Calculated properties

At the DD-r²SCAN level, an oxygen vacancy complexed with gallium substituting for indium in bixbyite In$_{2}$O$_{3}$ (global-minimum configuration found for each charge state) (remark: not checked against measurements) shows a relaxation volume at charge +2, Fermi level at the top of the valence band of -4.9 Å3, a relaxation volume in charge state +2 with the Fermi level at the conduction band minimum of 6.4 Å3, a (dE_f/dε_∥)_min over orientations, (001) biaxial strain, tension positive, q = +2, E$_{F}$ = E$_{VBM}$ of 53 meV/%, a maximum dE_f/dε over defect orientations for biaxial tensile strain in the (001) plane, q = +2, E$_{F}$ at the VBM of 59 meV/%, a lowest slope of formation energy vs. tensile strain among defect orientations, uniaxial stress along [110], charge +2, Fermi level at the valence band maximum of -6 meV/% and a max. dE_f/dε over orientations (uniaxial stress ∥ [110], tensile ε > 0, q = +2, E$_{F}$ = E$_{VBM}$) of 47 meV/%.
At the r²SCAN level, Si on Al's site near the interface of amorphous Al2O3 on amorphous SiO2 (1.7 Å into the amorphous Al2O3 from interface 2, at a site bonded to 4 O, Fermi level at the VBM of amorphous Al2O3, against Si and fcc Al) (remark: one site in one model; includes a wider rearrangement of the stack; not converged with the cell's size; an unsure charge correction; not checked against measurements) shows a ΔE$_{f}$, charge state -1 of 6.01 eV.
At the GGA-PBEsol level, Rh_3/Si(100)-p(2×2), clean, asymmetric dimers (most stable structure found, including reactions with the surface) (remark: the same calculation in r2SCAN+rVV10 missed its lab check; an atom lies within the surface; the lowest form lies wholly beneath the top layer; it reacts with the surface, and a lower structure may well be missing) shows an energy gain per atom on clustering of isolated adatoms (positive if clustering is favorable) of 0.86 eV and an energy per atom relative to the bulk metal of -0.80 eV.
At the r²SCAN+rVV10 level, the removal of one surface atom as GeBr(g) on Ge(111), with one H on each top Ge atom, after replacing 0.8 H per nm² by Br (1.25 nm² cell) (remark: not checked against measurements; an upper bound) shows a lowest removal energy found among the sites, with any ligands supplied by the surface of 5.06 eV.
According to DD-r²SCAN, F on O's site next to a vacancy of O in α-quartz SiO2 (P3221) (net spin 1 μB at charge +2 and 0 μB at charge +1, in a metastable form at charge +2) (remark: one charge is never the lowest (negative U); the pair isn't bound at some charges; such values missed their lab check) has a PL FWHM (0 K, electron capture, initial charge +2) of 0.76 eV.
According to DD-PBE0 on HSE06 geometries, C on O's site next to La on Al's site in alpha-Al2O3 (R-3c) (charge -1, spin 1/2, about C1 symmetry, nucleus: O with 4 Al at 1.85 to 1.95 Å, 2.67 Å from the atom with the most spin) has an a$_{iso}$(¹⁷O) of -21.0 MHz, a ¹⁷O anisotropic hfi parameter (A∥ − a)/2 of -3.57 MHz, a C$_{Q}$(¹⁷O) of 2.09 MHz and an atomic spin population (Voronoi partitioning) of 0.025 electrons.
According to G0W0@ωB97X-D3(BJ)//ωB97X-D3(BJ), gaseous AsH2Et (name: ethylarsine) has a binding energy of occupied level 1, counted from the highest, with levels of like energy grouped of 9.5 eV, a binding energy of occupied level 2, counted from the highest, with levels of like energy grouped of 11.5 eV, a binding energy of occupied level 3, counted from the highest, with levels of like energy grouped of 12.3 eV, a binding energy of occupied level 4, counted from the highest, with levels of like energy grouped of 13.1 eV, a binding energy of occupied level 5, counted from the highest, with levels of like energy grouped of 13.5 eV and a binding energy of occupied level 6, counted from the highest, with levels of like energy grouped of 14.7 eV.
According to PBEsol ΔSCF on r²SCAN+rVV10 geometries, a Ti atom (in Br3Ti; bonded to 3 Br, and to 4 Si and 3 Co of the surface) of reacted TiBr4 (split into Br3Ti (on Co and Si) and Br (on Co and Si)) on Si-terminated bare CoSi$_{2}$(111) surface (outermost trilayer Si-Co-Si) (surface coverage 0.91 nm⁻²) (remark: not checked against measurements; other products may be lower; less sure for a transition metal in a compound) has a shift in Ti 2p3/2 core ionisation energy (binding energy plus adsorbate-free surface work function) relative to titanium attached to 4 Br in TiBr$_{4}$ gas of -3.92 eV.
At the r²SCAN level, an O atom (bonded to 3 Ga; 3.60 Å from the defect) at an O vacancy holding one H (charge -1; as H on metal; the missing O was bonded to 2 Ga and 1 Zn; nearest metals Ga at 1.5 Å, Ga at 1.7 Å, Zn at 2.3 Å, Ga at 3.2 Å and Ga at 3.3 Å) in amorphous 1:3:2 indium-gallium-zinc oxide (remark: not checked against measurements; a learned potential made the glass; metals trap two of the electrons, and in HSE06 such forms are almost never as stable as charge +1; without the cell's charged background, about 0.2 eV higher per unit of positive charge; with the core hole its sign may differ) shows an initial-state chemical shift of the O 1s binding energy from its mean in the defect-free film of 0.40 eV and an initial-state ΔBE(O 1s) vs. the same atom without the defect of -0.06 eV.
At the PBEsol on HSE06 geometries level, platinum substituting for gallium in monoclinic Ga$_{2}$O$_{3}$ (charge 0, spin 1/2, on the Ga site with 6 O at a mean 2.00 Å, about C1 symmetry, nucleus: Pt with 6 O at 2.01 to 2.29 Å, part of the defect and with the most spin) (remark: transition-metal guests' couplings missed their lab check; the orbital term is left out, and may be large) shows a ¹⁹⁵Pt dipolar hyperfine constant A$_{dip}$ (A$_{∥}$ = A$_{iso}$ + 2A_dip) of 249 MHz.
According to DD-PBE0 on HSE06 geometries, nickel substituting for yttrium in bixbyite Y$_{2}$O$_{3}$ (charge -2, spin 1/2, on the Y site with 6 O at a mean 2.28 Å, about C1 symmetry, nucleus: O with 4 Y at 2.25 to 2.31 Å, 3.64 Å from the atom with the most spin) has an a$_{iso}$(¹⁷O) of 2.86 MHz, a ¹⁷O anisotropic hfi parameter (A∥ − a)/2 of 0.45 MHz, a C$_{Q}$(¹⁷O) of -0.75 MHz and an atomic spin population (Voronoi partitioning) of -0.010 electrons.
At the harmonic transition-state theory on RPBE//rev-vdW-DF2 level, the reaction NiCp(NO)* → Ni(NO)* + (Cp)* on Ni/Si-terminated NiSi(111) precovered with 5.2 CH3 per nm² (1.16 nm² cell) (remark: the layer rearranges into a higher form than its reference, and a lower one may exist; an adsorbed state may be short-lived; a lower path may have been missed; may be too fast, as any rise to the separated fragments isn't counted; the reactant is unbound in this method, so this means little) shows a log10(k$_{1}$/s⁻¹), forward step, T = 200 °C of -1.8, a log10(k$_{1}$/s⁻¹), forward step, T = 300 °C of 1.0 and a log10(k$_{1}$/s⁻¹), forward step, T = 400 °C of 3.0.
At the r²SCAN+rVV10//rev-vdW-DF2 level, C$_{2}$H$_{5}$ adsorbed at Ir(111) with 2.5 nm⁻² of pre-adsorbed Me-amd (1.61 nm² cell, Me-amd: N,N'-dimethylacetamidinate) (remark: the same calculation in rev-vdW-DF2 missed its lab check on clean surfaces; the clean surface's cell may differ in width) shows a coverage-induced change in adsorption energy from the clean surface (positive if weaker) of 0.05 eV.
At the ωB97M-V//ωB97X-D3(BJ) level, the gas-phase dissociative electron attachment e⁻ + MnCp(CO)(PH3) → Mn(CO)(PH3) + Cp⁻ (remark: not checked against measurements; a ground state's spin is unsure) shows an E$_{th}$ (thermochemical, 0 K) of 2.07 eV.
At the G0W0@ωB97X-D3(BJ)//ωB97X-D3(BJ) level, gaseous SnMe2(NMe2) (name: (dimethylamido)dimethyltin) (remark: not checked against measurements) shows a binding energy of occupied level 7, counted from the highest, with levels of like energy grouped of 10.9 eV, a binding energy of occupied level 8, counted from the highest, with levels of like energy grouped of 12.9 eV, a binding energy of occupied level 9, counted from the highest, with levels of like energy grouped of 13.6 eV, a binding energy of occupied level 10, counted from the highest, with levels of like energy grouped of 13.8 eV, a binding energy of occupied level 11, counted from the highest, with levels of like energy grouped of 14.0 eV and a binding energy of occupied level 12, counted from the highest, with levels of like energy grouped of 14.2 eV.
At the ωB97M-V/SMD//B3LYP-D4 with no outer waters level, the aqueous conversion of [Te(H2PO4)(OH)3] (seesaw, singlet, ligand bound by 1 phosphoryl O, protonated at phosphoryl O ×2) to [Te(H2PO4)(OH)3(H2O)2] (octahedral, singlet, ligand bound by 1 phosphoryl O, protonated at phosphoryl O ×2) (balanced by liquid water; ligand, in any protonation state: phosphate) (remark: not checked against measurements) shows a standard Gibbs energy difference (products − reactants) at 25 °C of 18.2 kJ mol⁻¹.
According to HSE, an iridium interstitial in 4H-SiC (P6$_{3}$mc) (4H polytype, charge +2, spin 1/2, about Cs symmetry, nucleus: Si with 4 C at 1.87 to 1.88 Å, 3.76 Å from the atom with the most spin) (remark: this charge is never the stable one; sensitive to the k-mesh; the isotropic part lacks core polarization) has a ²⁹Si isotropic hyperfine coupling constant of -22.4 MHz and a silicon-29 dipolar hyperfine coupling constant (A∥ − A$_{iso}$)/2 of -2.35 MHz.
At the GGA-PBEsol level, the clean Σ9 (221)[1$\bar{1}$0] symmetric tilt boundary of fcc Au (stretched perpendicular to the GB plane at 0 K, in-plane lattice parameters fixed, bicrystal of 76 sites, 5.8 Å minimum width, GBs 13 Å apart, energy cutoff of 450 eV, strain measured from the undoped bicrystal length, tension taken as positive) shows a σ$_{n}$ at ε = 16.5% of 13.8 GPa and a σ$_{n}$ at ε = 17.25% of 14.0 GPa.
According to rev-vdW-DF2, the splitting of surface-bound N$_{2}$H$_{4}$ into 2 surface-bound NH$_{2}$ fragments on molybdenum(110) with a pre-existing iodine coverage of 6.2 atoms per nm² (lateral cell area: 1.12 nm²) (remark: this method missed its lab check on clean surfaces' barriers; only an estimate, as no saddle converged) has an E$_{a}$ from the adsorbed reactant of 0.69 eV, a reverse E$_{a}$ relative to isolated adsorbed products of 3.17 eV and a transition-state destabilisation relative to the clean surface, both energies referenced to the gas (positive = less stable) of 1.01 eV.
According to HSE06 ΔSCF on r²SCAN geometries, a Ga atom (with a share of the trapped electrons; neighbours O at 1.86, 1.89 and 1.95 Å; nearest metal Ga at 2.58 Å; 1.44 Å from the defect) at an O vacancy with one H 2.1 Å away (charge -1; as H on metal; the missing O was bonded to 2 Ga and 1 Zn; the metals nearest to the vacant site are Ga at 1.4 Å, Ga at 1.4 Å, Zn at 1.9 Å, Ga at 3.8 Å and In at 3.8 Å) in amorphous InGaZnO4 of low density (5.24 g/cm³) (remark: not checked against measurements; a learned potential made the glass; metals trap two of the electrons, and in HSE06 such forms are almost never as stable as charge +1; without the cell's charged background, about 0.2 eV higher per unit of positive charge) has a XPS chemical shift ΔE$_{b}$ of the Ga 2p level relative to its mean in the defect-free film of -0.44 eV.
According to r²SCAN ΔSCF on HSE06 geometries, a Hf atom (bonded to 6 O at 2.01 to 2.24 Å; 2.5 Å from the defect's centre; 4.3 Å into the amorphous HfO2 from the interface) at an O vacancy (charge +2; 3.1 Å into the amorphous HfO2 from the interface) in a stack of amorphous InGaZn$_{4}$O$_{7}$ with an amorphous HfO$_{2}$ overlayer (remark: atoms' shifts narrowly missed their lab check; one small model of the interface; includes a wider rearrangement of the stack; the frozen core made Hf's shifts 21% too large in test molecules) has a change in the same atom's Hf 4f binding energy on introducing the defect of -0.09 eV.
According to G0W0@ωB97X-D3(BJ)//ωB97X-D3(BJ), gaseous PtMe(cod) (name: (1,5-cyclooctadiene)(methyl)platinum) (remark: not checked against measurements) has a binding energy of occupied level 1, counted from the highest, with levels of like energy grouped of 6.2 eV, a binding energy of occupied level 2, counted from the highest, with levels of like energy grouped of 7.9 eV, a binding energy of occupied level 3, counted from the highest, with levels of like energy grouped of 8.2 eV, a binding energy of occupied level 4, counted from the highest, with levels of like energy grouped of 8.4 eV, a binding energy of occupied level 5, counted from the highest, with levels of like energy grouped of 8.7 eV and a binding energy of occupied level 6, counted from the highest, with levels of like energy grouped of 8.9 eV.
At the r²SCAN+rVV10 level, lone Sr adatom on a suspended 1T-PtSe$_{2}$ sheet, one layer thick, with a single Pt vacancy (at the first-order saddle point of the penetration path) shows a Δz from the sheet mid-plane (positive upward) of -2.24 Å, a q$_{Bader}$(Sr) of 1.50 e, a Hirshfeld magnetic moment of Sr of 0.00 μ_B, a total spin moment M$_{tot}$ of 0.0 μ_B, a shortest Sr-Pt distance of 2.99 Å and a shortest Sr-Se distance of 3.04 Å.
According to HSE06 ΔSCF on r²SCAN+rVV10 geometries, a surface Hf atom (bonded to 6 O; 0.8 Å below the adsorbate-free surface's top heavy atom) beside intact adsorbed RuCp2 on clean (001) face of HfO$_{2}$ in the monoclinic phase (surface coverage 0.95 nm⁻²) (remark: its lab check passed, but had no case like this; the surface is metastable, as it has a lower form; its calibration, in a metal, may not carry over; a bond of the surface opens; less sure for a transition metal in a compound) has a Hf 4f7/2 core-level binding energy (CLBE, from the surface's pre-adsorption vacuum level, aligned to one measured peak) of 21.86 eV.